Computed values

LiInO2 (space group P-6m2) by DFT-LDA (remark: doubtful: the gap is so narrow that the bands may be inverted) -> mean electron mass 0.13 m_e
barium strontium tantalum oxide Ba3SrTa2O9 (space group P63/mmc, No. 194), -2.4% biaxial strain in the (10-10) plane by SCAN -> mean electron mass 1.15 m_e
barium titanium tin oxide Ba2TiSnO6 (space group P4mm, No. 99) by GGA-PBE -> mean electron mass 0.51 m_e
Ga2GeSiO7 (space group Cm, No. 8) by r2SCAN+D3(BJ)-ATM -> mean electron mass 0.35 m_e
CsLiH4SO5 (space group Cm, No. 8), +3% biaxial strain in the (001) plane by GGA-PBE -> mean electron mass 0.98 m_e
Sn2PtS5Se (space group P3m1), -1% uniaxial strain along [0001] by DFT-LDA (remark: doubtful: the gap is so narrow that the bands may be inverted) -> mean electron mass 0.34 m_e
Ga7AlP3As5 (space group Cm, No. 8) by r2SCAN+D3(BJ) -> mean electron mass 0.12 m_e
SnSi2O6 (space group C222, No. 21) by GLLB-SC -> mean electron mass 0.70 m_e
ordered Sn0.5Si0.5O2 (space group C2, No. 5) by GGA-PBEsol -> mean electron mass 0.65 m_e
wurtzite ZnO, +2% uniaxial strain along [1-100], other dimensions held by r2SCAN+D3(BJ)-ATM -> mean electron mass 0.19 m_e; vs experiment: unstrained ZnO (P63mc): electron mass 0.27 m_e (mean value)
scandium nitride ScN (space group P63/mmc, No. 194), +0.75% biaxial strain in the (0001) plane by DFT-LDA (remark: doubtful: the gap is so narrow that the bands may be inverted) -> mean electron mass 0.32 m_e
ThTi2O6 (space group C2/m), +3% uniaxial strain along [001] by GGA-PBEsol (remark: doubtful) -> mean electron mass 1.66 m_e